## KVO3 (space group Pbcm)
PBE0 results
ion-clamped dielectric constant: 2.88